DFT results

When Nb2HfN3 (Immm) is calculated with PBE, the energy of formation is -1.3 eV per atom.

When WHfCN (R3m) is calculated with MACE-MPA-0 (machine-learned potential), the energy of formation is -0.8 eV per atom.

When ReTaS4 (P-6m2) is calculated with SevenNet-0 (machine-learned potential) (remark: doubtful: it includes the strain energy of another functional's geometry), the energy of formation is -0.7 eV per atom.

We ran r2SCAN on Ru2VTa (P4/mmm) (remark: doubtful: it includes the strain energy of another functional's geometry) and found that its energy of formation is -0.3 eV per atom.

When Ga2YN3 (P3m1) is calculated with PET-MAD-S 1.6+D3(BJ) (machine-learned potential), the energy of formation is -0.9 eV per atom.

When SnGeSi4N8 (R3m) is calculated with WC (remark: doubtful: it includes the strain energy of another functional's geometry), the energy of formation is -0.6 eV per atom.

We ran revPBE on SnInNi6 (P4/mmm) and found that its energy of formation is -0.1 eV per atom.

When Al3FeSc2 (R-3m) is calculated with r²SCAN+rVV10 (remark: doubtful), the energy of formation is -0.5 eV per atom.